First-principles data

Crystal  Space group  Case  Method  Remark  Result  experiment
WZ InP  -  -  DFT (PBE)  -  shear modulus (Hill average) 31.33 GPa; Young's modulus (Hill average) 80.17 GPa; energy relative to the R-3m structure -100.0 meV/atom  InP (F-43m): shear modulus 33 GPa, Young's modulus 89 GPa
B2 CsI  -  -  PET-OMAD-S (machine-learned potential)  -  shear modulus (Hill average) 8.13 GPa; Young's modulus (Hill average) 19.92 GPa; elastic constant C11 25.14 GPa; elastic constant C12 5.59 GPa; elastic constant C44 7.18 GPa; Poisson's ratio (Hill average) 0.226  shear modulus 7.3 GPa (CsCl type), Young's modulus 18 GPa, C11 24.5 GPa (single crystal, 293 K, ultrasonic), C12 6.61 GPa (CsCl type, single crystal, 298 K, adiabatic), C44 6.29 GPa (CsCl type, single crystal, 298 K, adiabatic), Poisson's ratio 0.26 (CsCl type)
tetragonal BaSrHf2O6  P4/mmm  -  DFT (PBE)  -  shear modulus (Hill average) 99.84 GPa; Young's modulus (Hill average) 248.3 GPa; Poisson's ratio (Hill average) 0.243; longitudinal speed of sound in a polycrystal 6.148 km/s; transverse speed of sound in a polycrystal 3.581 km/s  -
orthorhombic Fe2Pt3PdNi2  Pmm2  -  EAM (force field)  -  shear modulus (Hill average) 55.48 GPa; Young's modulus (Hill average) 152.6 GPa; Poisson's ratio (Hill average) 0.375; longitudinal speed of sound in a polycrystal 4.314 km/s; transverse speed of sound in a polycrystal 1.927 km/s; elastic Debye temperature 276.8 K  -
In3Al3P5As  Pmm2  -  GFN1-xTB (tight binding)  -  shear modulus (Hill average) 26.64 GPa; Young's modulus (Hill average) 70.69 GPa; Poisson's ratio (Hill average) 0.327; Vickers hardness (empirical estimate) 4.022 GPa; longitudinal speed of sound in a polycrystal 5.205 km/s; transverse speed of sound in a polycrystal 2.640 km/s  -
HgMg3S3Se  P3m1  -  PET-OMat-S+D3(BJ) (machine-learned potential)  -  shear modulus (Hill average) 15.91 GPa; Young's modulus (Hill average) 43.53 GPa; elastic constant C11 77.19 GPa; elastic constant C12 47.65 GPa; elastic constant C13 39.81 GPa; elastic constant C33 86.99 GPa  -
SrAs2O6  P-31m  on the lattice of CaAs2O6  PET-OMat-S (machine-learned potential)  -  shear modulus (Hill average) 69.03 GPa; Young's modulus (Hill average) 180.1 GPa; elastic constant C11 320.4 GPa; elastic constant C12 138.0 GPa; elastic constant C13 93.97 GPa; elastic constant C33 173.9 GPa  -
Bi2SbTe3  P3m1  -  PET-OMAD-S+D3(BJ) (machine-learned potential)  -  shear modulus (Hill average) 18.21 GPa; Young's modulus (Hill average) 48.21 GPa; elastic constant C11 67.76 GPa; elastic constant C12 25.30 GPa; elastic constant C13 41.30 GPa; elastic constant C33 59.76 GPa  -
L12 YAl3  -  -  MACE-MPA-0 (machine-learned potential)  -  shear modulus (Hill average) 60.49 GPa; Young's modulus (Hill average) 142.5 GPa; elastic constant C11 139.4 GPa; elastic constant C12 40.84 GPa; elastic constant C44 69.37 GPa; Poisson's ratio (Hill average) 0.178  -
monoclinic CdSnSi2O6  C2/c  -  SevenNet-l3i5 (machine-learned potential)  -  shear modulus (Hill average) 36.80 GPa; Young's modulus (Hill average) 96.76 GPa; Poisson's ratio (Hill average) 0.315; longitudinal speed of sound in a polycrystal 5.347 km/s; transverse speed of sound in a polycrystal 2.780 km/s; elastic Debye temperature 390.3 K  -
monoclinic Ga5AlN6  Cm  -  PET-OMAD-S+D3(BJ) (machine-learned potential)  -  shear modulus (Hill average) 103.1 GPa; Young's modulus (Hill average) 262.5 GPa; Poisson's ratio (Hill average) 0.273; Vickers hardness (empirical estimate) 15.57 GPa; longitudinal speed of sound in a polycrystal 7.568 km/s; transverse speed of sound in a polycrystal 4.230 km/s  -
orthorhombic Al2PAs  Ima2  -  PET-OMAD-S (machine-learned potential)  -  shear modulus (Hill average) 38.52 GPa; Young's modulus (Hill average) 98.85 GPa; highest zone-centre vibration of the computed cell 409.8 cm⁻¹; energy relative to the P-4m2 order 0.710 meV/atom  -
Cu  -  -  CHGNet 0.3.0 (machine-learned potential)  -  shear modulus (Hill average) 31.09 GPa; Young's modulus (Hill average) 87.95 GPa; elastic constant C11 188.7 GPa; elastic constant C12 161.8 GPa; elastic constant C44 53.99 GPa; Poisson's ratio (Hill average) 0.414  shear modulus 45 GPa (291 K), Young's modulus 120 GPa (293 K, soft), C11 168 GPa (fcc, single crystal, 298 K), C12 121 GPa (single crystal, 300 K), C44 75.7 GPa (single crystal, 298 K), Poisson's ratio 0.355 (polycrystal, 99.9% purity)
orthorhombic Lu3NbO7  Cmmm  -  MACE-MPA-0+D3(BJ) (machine-learned potential)  -  shear modulus (Hill average) 92.20 GPa; Young's modulus (Hill average) 234.9 GPa; Poisson's ratio (Hill average) 0.274; longitudinal speed of sound in a polycrystal 5.877 km/s; transverse speed of sound in a polycrystal 3.279 km/s; elastic Debye temperature 464.1 K  -
rhombohedral ScGaAl2O6  R3  -  SevenNet-l3i5 (machine-learned potential)  -  shear modulus (Hill average) 100.2 GPa; Young's modulus (Hill average) 257.4 GPa; elastic constant C11 369.8 GPa; elastic constant C12 163.5 GPa; elastic constant C13 108.8 GPa; elastic constant C33 312.6 GPa  -
bcc Fe  Im-3m  -  MEAM (force field)  -  shear modulus (Hill average) 86.21 GPa; Young's modulus (Hill average) 221.9 GPa; elastic constant C11 242.3 GPa; elastic constant C12 139.0 GPa; elastic constant C44 121.5 GPa; Poisson's ratio (Hill average) 0.287  shear modulus 81.6 GPa (bcc), Young's modulus 210 GPa (welded), C11 242 GPa (α, single crystal, 293 K, ultrasonic), C12 146 GPa (α, 298 K), C44 116 GPa (bcc, 250 K), Poisson's ratio 0.293 (bcc)
CsHgSb  P63/mmc  -  DFT (PBEsol)  doubtful  shear modulus (Hill average) 13.84 GPa; Young's modulus (Hill average) 34.72 GPa; elastic constant C11 62.92 GPa; elastic constant C12 26.93 GPa; elastic constant C13 8.19 GPa; elastic constant C33 26.70 GPa  -
rhombohedral Ti4S7Se  R3m  -  PET-OMAD-S (machine-learned potential)  -  shear modulus (Hill average) 28.38 GPa; Young's modulus (Hill average) 71.39 GPa; elastic constant C11 86.75 GPa; elastic constant C12 31.12 GPa; elastic constant C13 26.64 GPa; elastic constant C33 100.7 GPa  -
Cd3Hg3S5Se  P3m1  -  DFT (PBEsol)  -  shear modulus (Hill average) 15.87 GPa; Young's modulus (Hill average) 43.68 GPa; elastic constant C11 81.61 GPa; elastic constant C12 51.47 GPa; elastic constant C13 42.80 GPa; elastic constant C33 91.68 GPa  -
Ga5AlAs6  Cm  -  PET-OMat-S (machine-learned potential)  -  shear modulus (Hill average) 38.36 GPa; Young's modulus (Hill average) 94.80 GPa; Poisson's ratio (Hill average) 0.236; Vickers hardness (empirical estimate) 5.792 GPa; longitudinal speed of sound in a polycrystal 4.806 km/s; transverse speed of sound in a polycrystal 2.825 km/s  -
trigonal MgHgZn2O4  P3m1  -  DFT (PBE)  -  shear modulus (Hill average) 29.15 GPa; Young's modulus (Hill average) 80.23 GPa; elastic constant C11 143.5 GPa; elastic constant C12 83.03 GPa; elastic constant C13 83.40 GPa; elastic constant C33 196.3 GPa  -
tetragonal Hg3S2Se  I-4m2  -  DFT-LDA  doubtful  shear modulus (Hill average) 14.52 GPa; Young's modulus (Hill average) 40.48 GPa; elastic constant C11 90.44 GPa; elastic constant C12 42.70 GPa; elastic constant C13 58.15 GPa; elastic constant C33 73.42 GPa  -
hexagonal Sc2GaN3  P-6m2  -  MACE-MPA-0 (machine-learned potential)  -  shear modulus (Hill average) 69.18 GPa; Young's modulus (Hill average) 179.3 GPa; Poisson's ratio (Hill average) 0.296; longitudinal speed of sound in a polycrystal 7.392 km/s; transverse speed of sound in a polycrystal 3.980 km/s; elastic Debye temperature 565.8 K  -
GaSb  -  constrained to the InSb lattice  DFT (PBEsol)  -  shear modulus (Hill average) 22.31 GPa; Young's modulus (Hill average) 46.81 GPa; elastic constant C11 41.94 GPa; elastic constant C12 4.98 GPa; elastic constant C44 25.30 GPa; Poisson's ratio (Hill average) 0.049  unstrained GaSb (sphalerite, F-43m): Young's modulus 76 GPa; unstrained GaSb (zincblende, F-43m): shear modulus 35.4 GPa (isotropic polycrystal average), Poisson's ratio 0.31
orthorhombic Bi2Ga2Al2S9  Pbam  -  MACE-MPA-0 (machine-learned potential)  -  shear modulus (Hill average) 21.83 GPa; Young's modulus (Hill average) 52.89 GPa; Poisson's ratio (Hill average) 0.211; longitudinal speed of sound in a polycrystal 3.760 km/s; transverse speed of sound in a polycrystal 2.275 km/s; elastic Debye temperature 260.9 K  -
orthorhombic Mn2AuPdNi4  Pmmm  -  MACE-MPA-0 (machine-learned potential)  -  shear modulus (Hill average) 74.07 GPa; Young's modulus (Hill average) 192.9 GPa; Poisson's ratio (Hill average) 0.302; longitudinal speed of sound in a polycrystal 5.044 km/s; transverse speed of sound in a polycrystal 2.686 km/s; elastic Debye temperature 379.0 K  -
HfNiGe  F-43m  -  MACE-MPA-0 (machine-learned potential)  -  shear modulus (Hill average) 74.26 GPa; Young's modulus (Hill average) 191.5 GPa; elastic constant C11 235.6 GPa; elastic constant C12 109.3 GPa; elastic constant C44 82.74 GPa  -
tetragonal Li2Co3Ni3C2  P-4m2  -  PET-OMat-S (machine-learned potential)  -  shear modulus (Hill average) 80.74 GPa; Young's modulus (Hill average) 209.1 GPa; elastic constant C11 356.2 GPa; elastic constant C12 76.05 GPa; elastic constant C13 77.10 GPa; elastic constant C33 354.6 GPa  -
cubic Sr2MgReO6  Fm-3m  -  MACE-MPA-0 (machine-learned potential)  -  shear modulus (Hill average) 67.79 GPa; Young's modulus (Hill average) 172.4 GPa; elastic constant C11 213.7 GPa; elastic constant C12 81.86 GPa; elastic constant C44 69.07 GPa  -
trigonal Mg3O2Se  P-3m1  -  SevenNet-0 (machine-learned potential)  -  shear modulus (Hill average) 52.77 GPa; Young's modulus (Hill average) 136.6 GPa; elastic constant C11 175.3 GPa; elastic constant C12 92.66 GPa; elastic constant C13 64.36 GPa; elastic constant C33 203.2 GPa  -
YIn2GaO6  R3  -  SevenNet-0 (machine-learned potential)  -  shear modulus (Hill average) 53.77 GPa; Young's modulus (Hill average) 143.7 GPa; elastic constant C11 249.7 GPa; elastic constant C12 139.2 GPa; elastic constant C13 94.61 GPa; elastic constant C33 185.9 GPa  -
monoclinic SnSiO4  Pc  -  DFT-LDA  -  shear modulus (Hill average) 25.02 GPa; Young's modulus (Hill average) 60.50 GPa; Poisson's ratio (Hill average) 0.209; longitudinal speed of sound in a polycrystal 4.214 km/s; transverse speed of sound in a polycrystal 2.556 km/s  -